MACE-MPA-0 (machine-learned potential) run on CaSrTi₂O₆ (space group Pmm2), +2.25% [100] uniaxial strain finished: energy relative to the unstrained structure = 3.853 meV atom⁻¹, applied uniaxial stress (σ > 0 for tension) = 4.492 GPa
PET-OMAD-S (machine-learned potential) run on MgZn₇O₈ (space group R3m), (101̄0)-plane biaxial strain: -1% finished: energy relative to the unstrained structure = 1.312 meV atom⁻¹, mean in-plane stress σ_∥ (positive = tensile) = -1.782 GPa
PET-OMat-S (machine-learned potential) run on TiMoCoAl (space group Pmmm), -1.5% biaxial strain in the (010) plane finished: energy relative to the unstrained structure = 5.317 meV atom⁻¹, mean in-plane stress σ_∥ (positive = tensile) = -4.153 GPa
r2SCAN+rVV10 run on InAlO₃ (space group R3m), (112̄0)-plane biaxial strain: -1% finished: energy relative to the unstrained structure = 2.349 meV atom⁻¹, mean in-plane stress σ_∥ (positive = tensile) = -3.312 GPa